First-principles data

formula	system	functional	remark	sliding barrier [meV per unit cell]	sliding barrier per area [meV/Å²]
stack of two antiparallel HfS2 monolayers slipping from the AbC AcB to the AbC BaC stacking sequence	4 GPa out-of-plane compression, bottom-to-top site notation, anions capitalized	optB86b-vdW	not checked against measurements; this method probably binds layers somewhat too strongly	33.00	2.920